r2SCAN predicts that SiC (space group #136) (-1.6% biaxial strain in the (001) plane) has a perpendicular strain ε_⊥ along the (001) normal of 0.544 %.
MACE-MPA-0 (machine-learned potential) predicts that BaLuO6I (space group P312) (+3% biaxial strain in the (0001) plane) has an E_strained − E_unstrained of 18.58 meV per atom and a mean in-plane normal stress in the tension-positive convention of 5.594 GPa.
TM predicts that SrRuP (space group #129) (-2.4% biaxial strain in the (001) plane) has a DOS near E_F (about ±0.2 eV) of 0.546 states/eV per atom and a mean in-plane normal stress in the tension-positive convention of -4.355 GPa.
r2SCAN+SOC predicts that ordered SrZn1.5Cd0.5GeSi (space group #5) has an atomic volume of 20 Å³/atom.
r2SCAN gives LaFe2Ge2 (space group I4/mmm) (+0.8% uniaxial strain along [100]) a lattice constant c of 10.08 Å, a crystallographic density D_x of 7.635 g cm⁻³, a mean nearest-neighbour (NN) spacing of 2.506 Å, a minimum distance from Fe to its nearest neighbors of 2.322 Å, a maximum first-shell bond length around iron of 2.331 Å and a ⟨ε_⊥⟩ of -0.251 %. Experimentally, unstrained LaFe2Ge2 (CeAl2Ga2 type, I4/mmm) has a = 4.11, c = 10.581 Å.
PBEsol predicts that AuCdAlS3 (space group Cm) has an atomic volume of 22 Å³/atom.
r2SCAN predicts that CsYRuH6 (space group #216) (remark: without LO-TO splitting) has an ω_max(Γ) of 1747 cm^-1.
HSE06 gives YRuCu (space group #74) (-2% biaxial strain in the (001) plane) a calculated energy gap of 0.0 eV.